First-principles data

According to DFT (PBEsol), BaSr₂Mg (Fm3̄m, no. 225) has a volume of 42.4 Å³/atom.
At the r2SCAN meta-GGA level, wurtzite BAs (P6₃mc, no. 186) (at 16 GPa) shows a lattice constant a of 3.263 Å, a lattice constant c of 5.412 Å, a density of 5.704 g/cm³, a mean distance to the nearest neighbour of 2.005 Å, a shortest distance from B to its first shell of neighbours of 2.005 Å and a longest distance from B to its first shell of neighbours of 2.021 Å. Measurements on BAs (zincblende, F-43m) at ambient pressure find a density of 5.22 g/cm³ (300 K).
At the OFR2 level, Pt3Zn (I4/mmm) shows a calculated band gap of 0.00 eV.
According to WC, SrCa₂In₂As₄ (C2/m, no. 12) has a calculated smallest direct gap of 0.464 eV.